Computed values

Within r2SCAN+rVV10, a freestanding HfO₂ membrane with (001) faces and 6 cation layers, derived from the monoclinic P21/c polymorph (HCl coverage of 1 per 26 Å² on each side) (remark: not checked against measurements) is found to have a surface stress f along the 5.09 Å cell axis (f > 0 for tension) of 0.92 N/m, a surface stress σ_s perpendicular to the 5.09 Å cell vector (negative if compressive) of -1.52 N/m and an absolute value of the shear surface stress τ_xy with x parallel to the 5.09 Å lattice vector of 2.06 N/m.